Simulation summary

ωB97M-V/SMD//B3LYP-D4 with no outer waters gives [Pb(HPO4)(H2O)3](aq) (distorted pyramidal, with the ion at the apex, singlet, ligand bound by 1 phosphoryl O, protonated at phosphoryl O; ligand, in any protonation state: phosphate) a Wiberg bond order from Pb to the ligand's phosphoryl O of 0.43, a minimum lead–water Wiberg bond index of 0.20 and a max Wiberg BO for Pb–aqua bonds of 0.26.